1. Mg4ZnS2Se3 (Imm2), +1.5% biaxial strain in the (001) plane, other dimensions held: DFT-PBEsol energy relative to the unstrained cell 3.774 meV/atom, mean in-plane stress, positive in tension 1.638 GPa
2. CaSn2Te3 (P-3m1): DFT-PBEsol (remark: without LO-TO splitting) top optical phonon 185 cm⁻¹